DFT results

[PBE] rhombohedral calcium nitride fluoride (Ca2NF) (R-3m), neutral N vacancy defect, supercell size: 28 atoms: average outward displacement of the defect's nearest neighbors = 0.118 Å, maximum displacement of a host atom from its unrelaxed position = 0.332 Å
[r2SCAN] monoclinic GeSSe (P2/m), sheet, 5-layer slab: electron affinity χ = 5.86 eV
[r2SCAN] tetragonal Cu2ZnPbS4 (I-4), (1 0 0) slab, 13.9 Å slab (remark: doubtful: it includes the strain energy of another functional's geometry): γ_surf = 0.77 J/m^2
[revPBE] w-boron nitride, (10-10) slab, 8.9 Å slab: valence band maximum below the vacuum level = 6.34 eV
[PET-OMAD-S (machine-learned potential)] Zn4S3Se (Cm), (010) surface, 5.8 Å film: γ_surf = 0.45 J/m^2
[PBEsol] Mg2ZnO3 (P-3m1): computed direct band gap = 3.317 eV
[PET-OMat-S (machine-learned potential)] 1T-nickel ditelluride, neutral interstitial Ni, supercell of 27 atoms, under nickel-rich conditions: defect formation enthalpy ΔH_f = -0.01 eV
[SevenNet-0+D3(BJ) (machine-learned potential)] 3R-MoSSe: mean atomic volume = 18.5 Å^3/atom
[HSE06] CuPt-ordered InAlP2, (11-20) slab, 8.1 Å slab: electron affinity χ = 3.78 eV
[vdW-DF-cx] orthorhombic MoCr2Si6 (C222), (0 0 1) slab, 19.3 Å slab (remark: doubtful): electron work function = 4.37 eV
[LDA] B20 RuGe, (0 0 1) slab, 7.2 Å slab: electron work function = 4.91 eV
[LDA] trigonal AlBCO (P3m1), sheet, 3-layer slab (remark: doubtful): valence band maximum below the vacuum level = 3.44 eV
[PBEsol] monoclinic BaSeS (Cc): effective mass of electrons = 0.30 m_0
[GFN1-xTB (tight binding)] triclinic Al2Ga4P3As3 (P1): mean atomic volume = 22.6 Å^3/atom
[LDA] trigonal Ti2CrN3 (P-3m1): mean density of states in a window of roughly ±0.2 eV centred on E_F = 0.508 states/eV per atom, spin polarisation in the vicinity of the Fermi level = 18.27 %, max. atomic spin moment m_s = 1.871 Bohr magnetons
[PBEsol] Ru2Ir, (0001) film, around 13 Å thick, {111} surface in the parent cubic setting, substitutional Fe on the outermost Ru sites: average nearest-neighbour interatomic distance = 2.600 Å, separation of the outermost nuclei along the surface normal = 10.74 Å, shortest interatomic distance between a substituted site and the remainder of the film = 2.590 Å
[LDA] orthorhombic Ti3MoCo2 (Fmm2), (1 1 0) slab, 6.4 Å slab: computed energy band gap = 0.00 eV
[PBE] rock-salt sodium bromide (Fm-3m): direction-averaged optical dielectric constant = 2.884, n_avg (long-wavelength limit, mean over directions) = 1.698, extraordinary minus ordinary refractive index = 0.000; vs experimental value: electronic permittivity 2.62 (square of refractive index, labelled sodium D line), refractive index 1.6412 (B1, at 589 nm)
[PBE] Zn2PbGeO4, sheet (remark: doubtful: the cell and its end members may not have kept one structure): enthalpy of mixing from the two-dimensional end members ZnPbO2 and ZnGeO2 of the same structure type = -29.96 meV atom⁻¹
[PBE] Ag2CuSn (P21/m), Pb substituting for Ag (11-fold site), under -1.2% of biaxial strain in the (001) plane (on the ordered crystal's own axes), 12.5% Pb: mean density of states in a window of roughly ±0.4 eV centred on E_F = 0.299 states/eV per atom
[PBEsol] cubic Pb4Se3S (Pm-3m): lattice constant a = 6.049 Å
[PBEsol] trigonal Ga5AlAs6 (P3m1), neutral interstitial Al, relative to the pure elements, supercell of 36 atoms (remark: doubtful): defect formation enthalpy ΔH_f = 1.62 eV
[LDA] trigonal bismuth telluride iodide (BiTeI) (P3m1), sheet, 2-layer slab: cleaving energy = 0.22 J/m^2
[PBEsol] Hf8BN3O4 (R-3m) (remark: doubtful: the cell and its end members may not have kept one structure): enthalpy of mixing ΔH_mix from the R-3m end members Hf2BO and Hf2NO = -34.48 meV atom⁻¹